Computed values

[r2SCAN+U+rVV10] RbFe(CO3)2 (space group R3): shear modulus = 22 GPa, Young's modulus = 57 GPa
[DFT (r2SCAN)] RbBaSbO4 (space group P212121): shear modulus = 24 GPa, Young's modulus = 62 GPa
[DFT-PBEsol] LiBi3O5 (space group I23): shear modulus = 15 GPa, Young's modulus = 42 GPa
[r2SCAN+rVV10] OsIr2 (space group P-3m1): shear modulus = 262 GPa, Young's modulus = 646 GPa
[r2SCAN+rVV10] BaAgTeF (space group P4/nmm): shear modulus = 19 GPa, Young's modulus = 49 GPa
[DFT (r2SCAN)] ZnAlON (space group R32): shear modulus = 56 GPa, Young's modulus = 149 GPa
[r2SCAN+U] Li4Mg2Mn2Sc3AlO12 (space group C2): shear modulus = 95 GPa, Young's modulus = 234 GPa
[DFT (r2SCAN)] RbMgAs (space group P4/nmm): shear modulus = 18 GPa, Young's modulus = 43 GPa
[r2SCAN+rVV10] Sr2Ca4Zn2As2Se5 (space group R-3m): shear modulus = 36 GPa, Young's modulus = 90 GPa
[DFT (r2SCAN)] Sr3Cl2F4 (space group I4/mmm): shear modulus = 31 GPa, Young's modulus = 80 GPa
[DFT (r2SCAN)] RbBaScWO6 (space group F-43m): shear modulus = 97.1 GPa, Young's modulus = 242 GPa
[r2SCAN+rVV10] CaTa2F12 (space group P21): shear modulus = 10 GPa, Young's modulus = 26 GPa
[DFT (r2SCAN)] Zr14N19 (space group C2/m): shear modulus = 104 GPa, Young's modulus = 264 GPa
[DFT (r2SCAN)] GaSiAsO6 (space group P312): shear modulus = 136 GPa, Young's modulus = 342 GPa
[DFT (r2SCAN)] CaZr20Nb6N27 (space group C2/m): shear modulus = 162 GPa, Young's modulus = 405 GPa
[DFT (r2SCAN)] CsSc2S3 (space group P-3m1): shear modulus = 40 GPa, Young's modulus = 99 GPa